We ran HISS + one-dimensional multiphonon theory with HSE06 coupling on the Tc interstitial in diamond cubic Si (overall spin moment 1 μB when the defect charge is 0, 2 μB when it is -1) (remark: other routes probably dominate; such values missed their lab check badly, and real capture can be far faster) and found that its electron-capture cross section of the 0 charge state at 300 K, direct multiphonon process is 4.7e-18 cm².

When a substitutional Cd impurity at the Hf site in monoclinic HfO<sub>2</sub> (P2<sub>1</sub>/c) (overall spin moment 1 μB when the defect charge is +1, 0 μB when it is 0) is calculated with DD-r2SCAN + one-dimensional multiphonon theory with HSE06 coupling (remark: the same atoms are lower as another defect; the carrier changes its orbital on the way; the host also self-traps holes; from an extrapolated curve; near or past the s-wave limit, so it only shows fast capture; such values missed their lab check badly, and real capture can be far faster), the direct multiphonon-emission cross section for valence-band hole capture at 300 K, q = 0 is 4.9e-14 cm².

We ran DD-r2SCAN + one-dimensional multiphonon theory with HSE06 coupling on a substitutional Os impurity at the Si site in 4H-CSi (quasi-cubic (k) Si site, total magnetic moment 1 μB for q = +1 and 0 μB for q = 0, metastable configuration for q = 0) (remark: from an extrapolated curve; other routes probably dominate; such values missed their lab check badly, and real capture can be far faster) and found that its direct multiphonon-emission cross section for valence-band hole capture at 300 K, q = 0 is 2.7e-21 cm².